[HSE06 on r²SCAN geometries] a-Ga-Zn-O (cation ratio Ga:Zn = 5:1), O atom (bonded to 2 Ga; 3.14 Å from the defect) at an O vacancy (charge 0; the missing O was bonded to 3 Ga; nearest metals Ga at 1.5 Å, Ga at 1.6 Å, Ga at 2.2 Å, Ga at 3.4 Å and Ga at 3.7 Å) (remark: such values missed their lab check; a learned potential made the glass; the sign means little, as η is near 1): quadrupole coupling C_Q of ¹⁷O = -5.38 MHz
[HSE06 on r²SCAN geometries] InGaZnO₄ (amorphous, low density, 5.53 g/cm³), O atom (bonded to 2 In, 1 Ga and 1 Zn; 3.88 Å from the defect) at an O vacancy holding one H (charge +1; as H on metal; the missing O was bonded to 2 In and 1 Ga; nearest metals Ga at 2.0 Å, In at 2.1 Å, In at 2.7 Å, Ga at 3.0 Å and Zn at 3.3 Å) (remark: such values missed their lab check; a learned potential made the glass): quadrupole coupling C_Q of ¹⁷O = 2.68 MHz
[LAK on r²SCAN geometries] a-In-Ga-O (cation ratio In:Ga = 1:5), O atom (bonded to 3 Ga; 1.99 Å from the defect) at interstitial H (charge +1; as a hydroxyl; nearest metals Ga at 2.4 Å, Ga at 2.6 Å, In at 2.7 Å, Ga at 2.9 Å and Ga at 3.6 Å) (remark: such values missed their lab check; a learned potential made the glass): quadrupole coupling C_Q of ¹⁷O = -3.24 MHz
[LAK on r²SCAN geometries] amorphous In-Ga-Zn-O (In:Ga:Zn = 1:3:6), O atom (bonded to 4 Zn; 2.97 Å from the defect) at interstitial H (charge +1; as a hydroxyl; nearest metals Zn at 2.4 Å, Zn at 2.5 Å, Zn at 2.5 Å, Zn at 2.6 Å and Ga at 2.8 Å) (remark: such values missed their lab check; a learned potential made the glass; the sign means little, as η is near 1): quadrupole coupling C_Q of ¹⁷O = -2.21 MHz
[r²SCAN] amorphous In-Ga-Zn oxide (In:Ga:Zn = 1:3:2), O atom (bonded to 1 In, 1 Ga and 2 Zn; 2.01 Å from the defect) at interstitial H (charge +1; as a hydroxyl; nearest metals Zn at 2.4 Å, Zn at 2.5 Å, In at 2.6 Å, Ga at 2.6 Å and In at 2.7 Å) (remark: such values missed their lab check; a learned potential made the glass): quadrupole coupling C_Q of ¹⁷O = 2.60 MHz, field-gradient asymmetry η = 0.32
[LAK on r²SCAN geometries] amorphous In-Ga-Zn-O (In:Ga:Zn = 2:1:1), O atom (bonded to 2 In, 1 Ga and 1 Zn; 3.84 Å from the defect) at interstitial H (charge -1; as H on metal; nearest metals In at 1.8 Å, Ga at 2.6 Å, Zn at 2.7 Å, Zn at 2.7 Å and In at 2.7 Å) (remark: such values missed their lab check; a learned potential made the glass; usually not the lowest form at this charge; includes a lasting rearrangement of the glass): quadrupole coupling C_Q of ¹⁷O = -1.99 MHz
[LAK on r²SCAN geometries] amorphous In-Ga-Zn-O (In:Ga:Zn = 5:1:6), O atom (bonded to 3 In and 1 Zn; 3.36 Å from the defect) at interstitial H (charge -1; as a hydroxyl; nearest metals In at 2.2 Å, Zn at 2.4 Å, Zn at 2.5 Å, In at 2.5 Å and In at 2.9 Å) (remark: such values missed their lab check; a learned potential made the glass; metals trap two of the electrons, and in HSE06 such forms are almost never as stable as charge +1; includes a lasting rearrangement of the glass): quadrupole coupling C_Q of ¹⁷O = -1.30 MHz
[HSE06 on r²SCAN geometries] amorphous In-Ga-Zn oxide (In:Ga:Zn = 1:1:2), O atom (bonded to 2 In, 1 Ga and 1 Zn; 2.88 Å from the defect) at interstitial H (charge -1; as a hydroxyl; nearest metals Zn at 2.3 Å, Zn at 2.3 Å, Ga at 2.5 Å, Ga at 2.8 Å and In at 3.0 Å) (remark: such values missed their lab check; a learned potential made the glass; metals trap two of the electrons, and in HSE06 such forms are almost never as stable as charge +1): quadrupole coupling C_Q of ¹⁷O = 3.46 MHz